DFT results

Compound  Method  Distance to the nearest Al atom (at its lowest site) [Å]  Height above the clean surface's outermost atom (at its lowest site) [Å]  Magnitude of its Hirshfeld spin moment (at its lowest site) [μB]
N adatom on Al(100)  r2SCAN+rVV10  1.85  -0.81  0.00